Computed values

Pt2ZnGa intermetallic (No. 139) by r2SCAN meta-GGA => magnetic moment per atom 0.00 Bohr magnetons per atom
NaY7Ag2Si6As4(31-1) slab (No. 8) by r2SCAN meta-GGA => surface energy per unit area 1.00 J/m2
CsMgBi intermetallic (No. 62) by r²SCAN+rVV10 => theoretical density 5.75 g/cm3, ΔE vs. competing phases 105 meV/atom, cohesive energy per atom 2.25 eV per atom
Tm3B5O12(001) slab (No. 53) by r2SCAN meta-GGA => surface energy per unit area 1.26 J/m2
BaCu2SiTe2Se2 (No. 152) by r²SCAN+rVV10 => shear modulus 27 GPa, elastic modulus (E) 67 GPa
BaNiAs2O7 (P21/c), (011) surface, on: cation by r²SCAN+U => energy change upon CO adsorption on a metal or metalloid ion -0.57 eV, energy change upon H2O adsorption on a metal or metalloid ion -1.01 eV, ΔΔE_ads(CO − H2O) at a metal/metalloid ion site 0.44 eV
Fe3Co4Ga intermetallic (No. 229) by r2SCAN meta-GGA => magnetic moment per atom 1.86 Bohr magnetons per atom
Ti3Cu2Hg2Zn2 intermetallic (No. 139) by r2SCAN meta-GGA => formation energy from the elements -0.07 eV per atom
9R-SiC(11-20) slab, slab: large by the study of adsorption in HSE06+D4 (starting from r²SCAN's structures) => energy of adsorption of hydrogen from D4-corrected HSE06 -0.99 eV
PbSi17O36(310) slab (No. 82) by r2SCAN meta-GGA (remark: may be polar) => surface energy per unit area 1.68 J/m2
In4PbBi3 intermetallic (No. 140), (100) slab by r²SCAN+rVV10 => surface energy per unit area 0.48 J/m2
zinc beryllium sulfide ZnBe2S3 (No. 44) by r²SCAN+rVV10 => formation energy from the elements -1.13 eV per atom
In2Zr6C3Se6 (No. 176) by r2SCAN meta-GGA => formation energy from the elements -1.15 eV per atom
niobium selenide Nb3Se2 (No. 139), (001) slab by RPBE => DFT-RPBE adsorption energy E_ads of H 0.67 eV, DFT-RPBE adsorption energy E_ads of Cl 0.18 eV, difference in energy of adsorption (H minus Cl) at the GGA-RPBE level 0.49 eV
Sb3AsS4Br4 (P1) by r²SCAN+rVV10 => formation energy from the elements -0.47 eV per atom
Hf13C8N3S3 (No. 156) by r2SCAN meta-GGA => magnetic moment per atom 0.00 Bohr magnetons per atom
TlLaCu6Al8O24(100) slab (No. 200) by r2SCAN meta-GGA => WF 5.82 eV
Co3NiIr2 intermetallic (No. 12) by r2SCAN meta-GGA => largest site-resolved magnetic moment 2.10 Bohr magnetons, saturation magnetisation μ_0M_s 1.18 T, unsigned degree of spin polarisation at EF 60 %, lowest energy among non-FM spin configurations, referenced to FM 53 meV per magnetic atom
Ag2HgGeTe4 (No. 121) by r²SCAN+rVV10 => shear modulus 13 GPa, elastic modulus (E) 36 GPa
indium molybdenum oxide In15MoO24 (No. 5) by r2SCAN meta-GGA => formation energy from the elements -1.83 eV per atom
rubidium calcium mercury fluoride Rb2CaHgF6 (No. 14) by r2SCAN meta-GGA => magnetic moment per atom 0.00 Bohr magnetons per atom
MgZn3Se4 (P-43m) by DD-RSH-CAM with spin-orbit coupling => calculated energy gap 3.26 eV
hafnium titanium oxide HfTi3O8 (No. 21) by r²SCAN+rVV10 => bulk modulus K 200 GPa
Co3GaSn2 (P6/mmm) by r2SCAN meta-GGA => atomic volume 16.3 Å³ per atom
sodium holmium oxide NaHoO2 (No. 166) by r2SCAN meta-GGA => shear modulus 61 GPa, elastic modulus (E) 151 GPa
KSr3Ge2Ta2O12 (No. 224) by r2SCAN meta-GGA (remark: the magnetic order is undecided) => magnetic moment per atom 0.05 Bohr magnetons per atom
magnesium gallium aluminum oxide Mg2Ga2Al4O11 (No. 12) by TASK => calculated Eg^dir − Eg (TASK) 0.07 eV
Zn4PS2Br (I-4) by HSE06 hybrid DFT => magnetic moment per atom 0.00 Bohr magnetons per atom
titanium gallium aluminum carbide Ti3GaAlC2 (No. 156) by r2SCAN meta-GGA => theoretical density 4.60 g/cm3, ΔE vs. competing phases 73 meV/atom, cohesive energy per atom 5.83 eV per atom, electronic density of states at the Fermi level N(EF) 0.38 per eV per atom
cadmium zinc beryllium telluride CdZn2BeTe4 (No. 121) by r²SCAN+rVV10 => bulk modulus K 52 GPa
KV10S4 (P4/mmm) by r2SCAN meta-GGA => largest site-resolved magnetic moment 0.98 Bohr magnetons, saturation magnetisation μ_0M_s 0.00 T, unsigned degree of spin polarisation at EF 0.00 %, lowest energy among non-FM spin configurations, referenced to FM -14 meV per magnetic atom
barium scandium oxide Ba4Sc3O8 (No. 139) by r2SCAN meta-GGA => calculated smallest direct band-gap energy Eg,dir 0.93 eV, calculated band-gap energy (incl. SOC) 0.61 eV